Calculated properties

N12 predicts that NiCuV2 (space group C2/m) (remark: doubtful: it includes the strain energy of another functional's geometry) has an E_mix (ref. VNi and VCu, both Pmma) of 14.69 meV atom⁻¹.
SevenNet-l3i5 (machine-learned potential) predicts that V4Cu3Ni (space group Fmm2) (remark: doubtful: the cell and its end members may not have kept one structure) has an E_mix (ref. VNi and VCu, both Pmma) of 21.24 meV atom⁻¹.